DFT results

substitutional Zr on the Ru site in amorphous Ru80P20, site average
functional: r2SCAN meta-GGA
remark: this method missed its lab check; a learned potential made the glass; other atoms move most in some hops; some hops end in hardly any well; only 2 sites gave a value; sites were chosen for an easy hop of the host's atom
vacancy-assisted diffusion activation energy measured from the Ru self-diffusion value (difference of migration barriers, less the binding to the vacancy): -0.96 eV

Nb on Ru's site in amorphous Ru50Ti50, mean over sites
functional: PBEsol on r2SCAN geometries
remark: the same calculation in r2SCAN missed its lab check; a learned potential made the glass; only 2 sites gave a value; sites were chosen for an easy hop of the host's atom
vacancy-assisted diffusion activation energy measured from the Ru self-diffusion value (difference of migration barriers, less the binding to the vacancy): 0.01 eV